First-principles data

an O vacancy near the interface of SiO2 on 4H-SiC(1-100), 0.4 Å into the amorphous SiO2 from interface 1, at a site bonded to 2 Si by DFT (r2SCAN) (remark: one site in one model; its rebonding leaves an atom further out short of a bond; involves a charge that breaks a bond of the interface's own; the same calculation in HSE06 missed its lab check) => U_eff (q = 0) 2.28 eV, U_eff (q = -1) 0.76 eV